First-principles data

Ta2Nb7 [C2/m] by r2SCAN meta-GGA -> shear modulus 36.8 GPa, Young's modulus 103 GPa, Poisson ratio 0.40, density 10.4 g/cm³, hydrostatic bulk modulus 181 GPa, universal anisotropy index 0.77
Ta2VS6 [Cm] by r2SCAN+rVV10 -> shear modulus 31.2 GPa, Young's modulus 77.3 GPa, Poisson ratio 0.24, density 5.82 g/cm³, hydrostatic bulk modulus 35.8 GPa, universal anisotropy index 5.5
La8Cu3O16 [P1, #1] by r2SCAN meta-GGA -> shear modulus 66.8 GPa, Young's modulus 174 GPa, Poisson ratio 0.30, density 7.03 g/cm³, hydrostatic bulk modulus 144 GPa, universal anisotropy index 0.24
GdNi4Si [Cmmm, #65] by r2SCAN meta-GGA -> shear modulus 75.0 GPa, Young's modulus 196 GPa, Poisson ratio 0.30, density 8.66 g/cm³, hydrostatic bulk modulus 165 GPa, universal anisotropy index 0.17
Sc2O [P-3m1, #164] by r2SCAN meta-GGA -> shear modulus 75.1 GPa, Young's modulus 184 GPa, Poisson ratio 0.22, density 3.81 g/cm³, hydrostatic bulk modulus 112 GPa, universal anisotropy index 0.39
LaHfPd6 [P4/mmm] by r2SCAN meta-GGA -> shear modulus 63.8 GPa, Young's modulus 167 GPa, Poisson ratio 0.31, density 11.6 g/cm³, hydrostatic bulk modulus 147 GPa, universal anisotropy index 0.07
CaRhGe [P4/nmm] by r2SCAN meta-GGA -> shear modulus 46.9 GPa, Young's modulus 116 GPa, Poisson ratio 0.24, density 5.91 g/cm³, hydrostatic bulk modulus 71.3 GPa, universal anisotropy index 0.73
Hf2AlSi2 [Immm, #71] by r2SCAN meta-GGA -> shear modulus 88.0 GPa, Young's modulus 220 GPa, Poisson ratio 0.25, density 8.81 g/cm³, hydrostatic bulk modulus 147 GPa, universal anisotropy index 0.49
Ni3Ge2 [Cmcm, #63] by r2SCAN meta-GGA -> shear modulus 61.3 GPa, Young's modulus 164 GPa, Poisson ratio 0.34, density 8.35 g/cm³, hydrostatic bulk modulus 163 GPa, universal anisotropy index 1.6
Y5Cu [P4/mmm, #123] by r2SCAN meta-GGA -> shear modulus 24.7 GPa, Young's modulus 62.6 GPa, Poisson ratio 0.27, density 4.80 g/cm³, hydrostatic bulk modulus 44.4 GPa, universal anisotropy index 1.0
HoNiSi2 [Cmcm] by r2SCAN meta-GGA -> shear modulus 72.9 GPa, Young's modulus 185 GPa, Poisson ratio 0.27, density 7.31 g/cm³, hydrostatic bulk modulus 134 GPa, universal anisotropy index 0.29
PdPtF6 [R-3, #148] by r2SCAN meta-GGA -> shear modulus 22.1 GPa, Young's modulus 56.5 GPa, Poisson ratio 0.28, density 6.59 g/cm³, hydrostatic bulk modulus 41.4 GPa, universal anisotropy index 3.3
Zr2RhZn3 [R-3m, #166] by r2SCAN meta-GGA -> shear modulus 59.9 GPa, Young's modulus 157 GPa, Poisson ratio 0.31, density 8.14 g/cm³, hydrostatic bulk modulus 135 GPa, universal anisotropy index 0.38
Ag2BeSnSe4 [I-42m, #121] by r2SCAN+rVV10 -> shear modulus 17.2 GPa, Young's modulus 47.1 GPa, Poisson ratio 0.37, density 5.68 g/cm³, hydrostatic bulk modulus 59.0 GPa, universal anisotropy index 1.1
Pt2Au3 [R-3m, #166] by r2SCAN meta-GGA -> shear modulus 35.6 GPa, Young's modulus 101 GPa, Poisson ratio 0.41, density 19.7 g/cm³, hydrostatic bulk modulus 193 GPa, universal anisotropy index 1.5
CaInSnBi [Pmmm] by r2SCAN+rVV10 -> shear modulus 12.9 GPa, Young's modulus 35.4 GPa, Poisson ratio 0.37, density 7.28 g/cm³, hydrostatic bulk modulus 45.9 GPa, universal anisotropy index 0.99